Simulation summary

When a Ga atom (bonded to 4 O; 3.61 Å from the defect) at interstitial H (charge -1; as a hydroxyl; nearest metals Zn at 2.4 Å, Zn at 2.5 Å, Zn at 2.6 Å, In at 3.3 Å and Ga at 3.4 Å) in amorphous InGaZnO4 of low density (5.53 g/cm³) is calculated with LAK on r²SCAN geometries (remark: such values missed their lab check; a learned potential made the glass; it may ionize in a larger cell; metals trap two of the electrons, and in HSE06 such forms are almost never as stable as charge +1; includes a lasting rearrangement of the glass), the C_Q(⁷¹Ga) is -9.4 MHz.
When a Ga atom (bonded to 5 O; 2.27 Å from the defect) at interstitial H (charge -1; as H on metal; nearest metals In at 1.7 Å, Ga at 2.3 Å, In at 3.0 Å, Ga at 3.2 Å and Ga at 3.2 Å) in a-InGaO (In:Ga = 3:1) is calculated with HSE06 on r²SCAN geometries (remark: such values missed their lab check; a learned potential made the glass; the structure isn't a minimum in HSE06; usually not the lowest form at this charge; includes a lasting rearrangement of the glass), the C_Q(⁷¹Ga) is -11.3 MHz.
We ran HSE06 on r²SCAN geometries on a Ga atom (neighbours O at 1.94, 1.95, 1.95 and 2.05 Å; H at 1.62 Å; nearest metal Ga at 2.93 Å; 1.62 Å from the defect) at an O vacancy holding one H (charge -1; as H on metal; the missing O was bonded to 3 Ga; nearest metals Ga at 1.6 Å, Ga at 1.9 Å, Ga at 2.4 Å, Ga at 3.2 Å and Ga at 3.5 Å) in am-Ga2O3 (remark: such values missed their lab check; a learned potential made the glass; metals trap two of the electrons, and in HSE06 such forms are almost never as stable as charge +1) and found that its C_Q(⁷¹Ga) is 16.9 MHz and its quadrupole asymmetry parameter η is 0.60.
We ran HSE06 on r²SCAN geometries on a Ga atom (bonded to 4 O at 1.81 to 1.87 Å) (the lower in coupling of 2 such) in amorphous indium gallium zinc oxide with an atomic ratio of In:Ga:Zn = 2:2:1 (defect-free, melt-quenched sample 8) (remark: such values missed their lab check; a learned potential made the glass) and found that its C_Q(⁷¹Ga) is -17.4 MHz.